{"formula": "Pd₄AuBi", "sg": "No. 12", "xc": "r²SCAN", "optical reflectivity R at 450 nm [%]": 53, "optical reflectivity R at 550 nm [%]": 59, "optical reflectivity R at 633 nm [%]": 64, "optical reflectivity R at 650 nm [%]": 65}